Computed values

compound, symmetry, theory, result
HfPdAgZn, "F4̄3m, no. 216", r²SCAN, mean Bader basin volume (Hf) 13.5 Å³; mean Bader basin volume (Pd) 20.3 Å³; mean Bader basin volume (Ag) 18.9 Å³; mean Bader basin volume (Zn) 13.8 Å³
Zr₄SbN₂S, "P6̄m2, no. 187", r²SCAN, mean Bader basin volume (Zr) 13.5 Å³; mean Bader basin volume (Sb) 27.9 Å³; mean Bader basin volume (N) 13.1 Å³; mean Bader basin volume (S) 21.6 Å³
V₂CuGa, "Pmmm, no. 47", r²SCAN, mean Bader basin volume (V) 11.6 Å³; mean Bader basin volume (Cu) 14.5 Å³; mean Bader basin volume (Ga) 15.8 Å³
Ca₂Cu₂Zn, "C2/c, no. 15", r²SCAN, mean Bader basin volume (Ca) 15.1 Å³; mean Bader basin volume (Cu) 23.8 Å³; mean Bader basin volume (Zn) 25.4 Å³
Ti4InC2Sb, P-6m2, r²SCAN, mean Bader basin volume (Ti) 10.0 Å³; mean Bader basin volume (In) 26.5 Å³; mean Bader basin volume (C) 14.0 Å³; mean Bader basin volume (Sb) 25.5 Å³
Li₄BiMnO₆, "C2, no. 5", r²SCAN+U, mean Bader basin volume (Li) 3.1 Å³; mean Bader basin volume (Bi) 12.1 Å³; mean Bader basin volume (Mn) 7.7 Å³; mean Bader basin volume (O) 14.2 Å³
RaFeO3, R3m, r²SCAN+U, mean Bader basin volume (Ra) 24.4 Å³; mean Bader basin volume (Fe) 7.1 Å³; mean Bader basin volume (O) 12.6 Å³
C₁₂H₁₃BN₈, "P2₁, no. 4", r²SCAN+rVV10, mean Bader basin volume (C) 10.3 Å³; mean Bader basin volume (H) 5.6 Å³; mean Bader basin volume (B) 1.4 Å³; mean Bader basin volume (N) 14.0 Å³
TiMn2Pd8, C2/m, r²SCAN, mean Bader basin volume (Ti) 9.6 Å³; mean Bader basin volume (Mn) 11.2 Å³; mean Bader basin volume (Pd) 16.4 Å³
AgTeSe, "R3m, no. 160", r²SCAN+rVV10, mean Bader basin volume (Ag) 19.5 Å³; mean Bader basin volume (Te) 33.4 Å³; mean Bader basin volume (Se) 29.0 Å³
W₃Mo₂Cr, "Cmmm, no. 65", r²SCAN, mean Bader basin volume (W) 16.6 Å³; mean Bader basin volume (Mo) 14.8 Å³; mean Bader basin volume (Cr) 11.2 Å³
LaI, P63/mmc, r²SCAN+rVV10, mean Bader basin volume (La) 29.5 Å³; mean Bader basin volume (I) 36.1 Å³
Sr2SnIrO6, P21/c, r²SCAN, mean Bader basin volume (Sr) 15.6 Å³; mean Bader basin volume (Sn) 9.6 Å³; mean Bader basin volume (Ir) 12.2 Å³; mean Bader basin volume (O) 12.6 Å³
CaVSb₂O₈, "Cmmm, no. 65", r²SCAN+U, mean Bader basin volume (Ca) 10.7 Å³; mean Bader basin volume (V) 7.1 Å³; mean Bader basin volume (Sb) 9.3 Å³; mean Bader basin volume (O) 13.2 Å³
Ta₂VPt, "Ama2, no. 40", r²SCAN, mean Bader basin volume (Ta) 15.3 Å³; mean Bader basin volume (V) 11.2 Å³; mean Bader basin volume (Pt) 22.9 Å³
RbVO(SO₄)₂, "P2₁2₁2₁, no. 19", r²SCAN, mean Bader basin volume (Rb) 27.5 Å³; mean Bader basin volume (V) 6.6 Å³; mean Bader basin volume (S) 3.6 Å³; mean Bader basin volume (O) 15.9 Å³
SrNpVO₆, "P312, no. 149", r²SCAN+U, mean Bader basin volume (Sr) 17.8 Å³; mean Bader basin volume (Np) 14.4 Å³; mean Bader basin volume (V) 6.9 Å³; mean Bader basin volume (O) 15.4 Å³
Er₃SiO₄(SeO₃)₂F, "Pnna, no. 52", r²SCAN, mean Bader basin volume (Er) 12.4 Å³; mean Bader basin volume (Si) 2.9 Å³; mean Bader basin volume (Se) 14.3 Å³; mean Bader basin volume (O) 14.5 Å³; mean Bader basin volume (F) 14.2 Å³
C₇H₅Br₂NO₂, "P1̄, no. 2", r²SCAN+rVV10, mean Bader basin volume (C) 9.4 Å³; mean Bader basin volume (H) 4.2 Å³; mean Bader basin volume (O) 15.0 Å³; mean Bader basin volume (N) 13.3 Å³; mean Bader basin volume (Br) 35.2 Å³
La₂MgAu₄Al₃, "P4̄m2, no. 115", r²SCAN, mean Bader basin volume (La) 22.9 Å³; mean Bader basin volume (Mg) 6.4 Å³; mean Bader basin volume (Au) 32.9 Å³; mean Bader basin volume (Al) 9.9 Å³
roemerite (Fe₃(SO₄)₄·14H₂O), -, r²SCAN+U+rVV10, mean Bader basin volume (Fe) 8.2 Å³; mean Bader basin volume (H) 1.6 Å³; mean Bader basin volume (S) 3.5 Å³; mean Bader basin volume (O) 16.6 Å³
Fe₅Ni₂Pt, "I4/mmm, no. 139", r²SCAN, mean Bader basin volume (Fe) 10.9 Å³; mean Bader basin volume (Ni) 11.9 Å³; mean Bader basin volume (Pt) 19.1 Å³
Li₂Fe(PO₄)₂, "P1̄, no. 2", r²SCAN+U, mean Bader basin volume (Li) 3.1 Å³; mean Bader basin volume (Fe) 7.5 Å³; mean Bader basin volume (P) 2.8 Å³; mean Bader basin volume (O) 15.1 Å³
Fr₂LiLuI₆, "Fm3̄m, no. 225", r²SCAN+rVV10, mean Bader basin volume (Fr) 45.3 Å³; mean Bader basin volume (Li) 4.2 Å³; mean Bader basin volume (Lu) 15.1 Å³; mean Bader basin volume (I) 50.5 Å³
Ba₂LuCu₃O₆, "P4/mmm, no. 123", r²SCAN+U, mean Bader basin volume (Ba) 23.6 Å³; mean Bader basin volume (Lu) 11.4 Å³; mean Bader basin volume (Cu) 13.7 Å³; mean Bader basin volume (O) 12.5 Å³
K₂PbHgI₄, "C2/m, no. 12", r²SCAN+rVV10, mean Bader basin volume (K) 22.5 Å³; mean Bader basin volume (Pb) 26.9 Å³; mean Bader basin volume (Hg) 44.6 Å³; mean Bader basin volume (I) 51.6 Å³
Ir₂S₃, "Pbcn, no. 60", r²SCAN, mean Bader basin volume (Ir) 15.6 Å³; mean Bader basin volume (S) 15.9 Å³
Rb₃Tl₂S₄, "C2/c, no. 15", r²SCAN+rVV10, mean Bader basin volume (Rb) 29.8 Å³; mean Bader basin volume (Tl) 26.7 Å³; mean Bader basin volume (S) 38.1 Å³
LaY₄Rh₅, "P4/mmm, no. 123", r²SCAN, mean Bader basin volume (La) 20.5 Å³; mean Bader basin volume (Y) 14.6 Å³; mean Bader basin volume (Rh) 25.3 Å³
CaYCu2, P4/mmm, r²SCAN, mean Bader basin volume (Ca) 15.4 Å³; mean Bader basin volume (Y) 16.4 Å³; mean Bader basin volume (Cu) 27.3 Å³
C₃₂H₂₈F₆N₈O₄Zn, "P1̄, no. 2", r²SCAN+rVV10, mean Bader basin volume (Zn) 9.0 Å³; mean Bader basin volume (C) 9.5 Å³; mean Bader basin volume (O) 17.7 Å³; mean Bader basin volume (N) 11.9 Å³; mean Bader basin volume (H) 6.3 Å³; mean Bader basin volume (F) 15.1 Å³
K₃CuGe₄, "Pmmn, no. 59", r²SCAN, mean Bader basin volume (K) 24.0 Å³; mean Bader basin volume (Cu) 20.3 Å³; mean Bader basin volume (Ge) 35.3 Å³